Calculated properties

compound & space group & system & method & remark & result \\
\hline
bare monoclinic ZrO2(-111) & - & Cl atom (in Cl5W; bonded to W; Cl-W 2.31 Å) of reacted WCl6 (split into Cl5W (on O and Zr) and Cl (on Zr)), coverage 0.75 per nm² & r2SCAN on r2SCAN+rVV10 geometries & other products may be lower & Bader charge of Cl (ground state) -0.46 e \\
alpha-Al2O3 & R-3c & Cl on O's site next to N on O's site, charge +1, spin 1/2, about C1 symmetry, nucleus: Al with 5 O at 1.87 to 1.99 Å and 1 N at 1.93 Å, 1.93 Å from the atom with the most spin & DD-PBE0 on HSE06 geometries & the isotropic part lacks core polarization & isotropic ²⁷Al hyperfine coupling a -19.6 MHz; axial ²⁷Al hyperfine coupling b (A∥ = a + 2b) 1.27 MHz \\
rutile TiO2 & P42/mnm & Tc on Ti's site, charge +2, spin 1/2, about C2 symmetry, nucleus: O with 3 Ti at 1.87 to 2.00 Å, 4.6 Å from the atom with the most spin, mean of 4 alike & r2SCAN on HSE06 geometries & - & quadrupole coupling eQVzz/h of ¹⁷O 1.38 MHz; net spin on the atom (in its Voronoi cell) 0.002 electrons \\
gallium nitride & - & Mn–Cd defect pair ($\mathrm{Mn_{Ga}}$–$\mathrm{Cd_{Ga}}$), charge -1, spin 2, about Cs symmetry, nucleus: Ga with 4 N at 1.92 to 1.96 Å, 3.2 Å from the atom with the most spin, mean of 2 alike & r2SCAN on HSE06 geometries & the isotropic part lacks core polarization; in a test radical the isotropic part was over 25% off the all-electron value & isotropic ⁶⁹Ga hyperfine coupling a 15.7 MHz; axial ⁶⁹Ga hyperfine coupling b (A∥ = a + 2b) 0.95 MHz \\
H diffusion along the coincidence interface of Ru(0001) with Al-terminated α-Al2O3(0001) & - & matched at 3:1 surface cells, rotated by 30°, Al2O3 strained by -1.6% and -1.6% & DFT-r2SCAN & this method missed its lab check; an idealized interface; the cell's two interfaces act on each other across the thin layer & energy of the substitutional H above the most stable state of H there 1.14 eV \\
β-Si3N4(0001) with 6.0 F and 6.0 NH per nm² & - & Hf atom (bonded to 4 O, and to F of the surface) of intact adsorbed Hf(OMe)4, coverage 0.67 per nm² & r2SCAN ΔSCF on r2SCAN+rVV10 geometries & not checked against measurements; at best metastable, as a reacted form is lower; less sure for a transition metal in a compound & core-level Hf 4f7/2 binding-energy shift (relative to Hf bonded to 4 O in gaseous Hf(OMe)4) -0.14 eV; initial-state part of the Hf 4f7/2 shift (relative to Hf bonded to 4 O in gaseous Hf(OMe)4) 0.64 eV; final-state (screening) part of the Hf 4f7/2 shift (relative to Hf bonded to 4 O in gaseous Hf(OMe)4) -0.78 eV \\
the reaction Al(C2H5)(dmap)* → Al(dmap)* + C2H5* on Al/Cu-terminated θ-CuAl2(101) & - & dmap: 1-dimethylamino-2-propoxide & RPBE//rev-vdW-DF2 & this method puts whole depositions too far uphill & reaction energy (each species adsorbed separately) 0.10 eV \\
thermal ALD of Ni on Ni(111) from NiCp(NO), then HCHO & - & doses: 10 Pa for 2 s then 100 Pa for 10 s, with 5 s purges & a mean-field microkinetic model on optB88-vdW//rev-vdW-DF2 (worse than guessing on published processes) & this model missed its lab check; the model has no sink for the precursor's carbon, so any that stays limits growth; self-limited growth, with solid C favoured & net Ni growth per cycle (400 °C) 0.34 atoms/nm² \\
InGaZnO$_4$ (amorphous, low density, 5.53 g/cm³) & - & O atom (bonded to 1 In and 2 Ga; 2.86 Å from the defect) at an O vacancy with one H 3.2 Å away (charge -1; as H on metal; the missing O was bonded to 3 In and 1 Ga; the metals nearest to the vacant site are Zn at 1.4 Å, In at 1.8 Å, In at 2.3 Å, Ga at 3.0 Å and Ga at 3.5 Å) & HSE06 on r2SCAN geometries & such values missed their lab check; a learned potential made the glass; metals trap two of the electrons, and in HSE06 such forms are almost never as stable as charge +1; includes a lasting rearrangement of the glass & quadrupole coupling C_Q of ¹⁷O 3.71 MHz \\
NiCl$_2$* + H* → NiCl* + HCl* on Al/Ni-terminated NiAl(110) with 12.8 H·nm⁻² preadsorbed & - & 0.94 nm² cell & rev-vdW-DF2 & this method missed its lab check on clean surfaces' barriers; the layer rearranges into a higher form than its reference, and a lower one may exist & activation barrier from the separately adsorbed reactants 1.03 eV; reverse activation barrier from the separately adsorbed products 0.28 eV; energy of the transition state less that on the clean surface, both relative to the gas -0.13 eV \\
reaction CoCp(CO)2* → Co(CO)2* + (Cp)* on Co/Si-terminated CoSi(100) precovered with 5.1 I per nm² & - & 1.56 nm² cell & r2SCAN+rVV10//rev-vdW-DF2 & the same calculation in rev-vdW-DF2 missed its lab check on clean surfaces' barriers; DFT didn't follow the whole path; the slab's lower magnetic state isn't used & activation barrier from the adsorbed reactant 1.63 eV; energy of the transition state relative to the gas-phase reactant 0.96 eV \\
amorphous In-Ga-Zn oxide (In:Ga:Zn = 1:4:1) & - & O atom (bonded to 1 In, 1 Ga and 1 Zn; 3.18 Å from the defect) at an O vacancy (charge 0; the missing O was bonded to 1 In, 1 Ga and 1 Zn; nearest metals Ga at 1.5 Å, In at 1.6 Å, Zn at 2.2 Å, Ga at 3.3 Å and Ga at 3.6 Å) & DFT-r2SCAN & not checked against measurements; a learned potential made the glass; with the core hole its sign may differ & initial-state O 1s binding-energy shift (relative to its element's mean in the defect-free film) -0.04 eV; initial-state O 1s binding-energy shift (relative to the same atom without the defect) 0.11 eV \\